{"formula": "Nb6CdIn", "sg": "No. 200", "xc": "LAK", "DOS within ~0.2 eV of E_F [states/eV per atom]": 1.256}
{"formula": "TiNbO4", "sg": "No. 65", "case": "+3% uniaxial strain parallel to [001]", "xc": "RPBE", "DOS within ~0.2 eV of E_F [states/eV per atom]": 0.672}
{"formula": "Ni2GaBi", "sg": "Pmn21", "xc": "revPBE", "DOS within ~0.2 eV of E_F [states/eV per atom]": 0.605}
{"formula": "Ru2CuNi", "sg": "P2/m", "case": "at 5 GPa", "xc": "r²SCAN", "DOS within ~0.2 eV of E_F [states/eV per atom]": 1.189, "mean Fermi velocity ⟨v_F⟩ [10⁵ m/s]": 3.576}
{"formula": "MgIr2Al", "sg": "Fm-3m", "case": "on the lattice of MgIr2Si", "xc": "GGA-PBEsol", "DOS within ~0.2 eV of E_F [states/eV per atom]": 0.302, "mean Fermi velocity ⟨v_F⟩ [10⁵ m/s]": 8.893}
{"formula": "Hf2CuAl3", "sg": "No. 8", "case": "-3% (001) biaxial strain", "xc": "GGA-PBEsol", "DOS within ~0.2 eV of E_F [states/eV per atom]": 0.404, "energy relative to the unstrained structure [meV/atom]": 25.55, "mean in-plane stress σ_∥ (positive = tensile) [GPa]": -8.180}
{"formula": "TiNi2AuZn2", "sg": "No. 99", "case": "-1.6% (100) biaxial strain", "xc": "WC", "DOS within ~0.2 eV of E_F [states/eV per atom]": 0.719}
{"formula": "Ti2Rh", "sg": "No. 140", "case": "lattice parameters set to Zr2Rh values", "xc": "revTPSS", "DOS within ~0.2 eV of E_F [states/eV per atom]": 1.572}
{"formula": "TiSnS3Se", "case": "isolated sheet", "xc": "LDA", "DOS within ~0.2 eV of E_F [states/eV per atom]": 0.190}
{"formula": "HfTi3Si2Ge2", "sg": "No. 6", "case": "-0.75% (001) biaxial strain", "xc": "GGA-PBEsol", "DOS within ~0.2 eV of E_F [states/eV per atom]": 0.303, "energy relative to the unstrained structure [meV/atom]": 1.532, "mean in-plane stress σ_∥ (positive = tensile) [GPa]": -1.985}
{"formula": "MoP", "sg": "No. 187", "xc": "GGA-PBE", "DOS within ~0.2 eV of E_F [states/eV per atom]": 0.406, "mean Fermi velocity ⟨v_F⟩ [10⁵ m/s]": 6.010}
{"formula": "VW3CN3", "sg": "No. 8", "xc": "GGA-PBEsol", "DOS within ~0.2 eV of E_F [states/eV per atom]": 0.422}